Measurements on Sn (Fd-3m) find a bulk modulus of 42.5 GPa (semiconducting form). gray tin (Sn) was studied in GFN1-xTB (tight binding), where its bulk modulus equals 59 GPa.

Within GGA-PBEsol, In2GaN3 (P3m1) is found to have a volume of 14.1 Å³/atom.

Within PBEsol+D3(BJ), Be3S2Te2Zn (R3m) is found to have a computed smallest direct gap of 1.706 eV.

CrN3Ti2 (C2/c) was studied in MACE-MPA-0 (machine-learned potential), where its bulk modulus equals 233 GPa.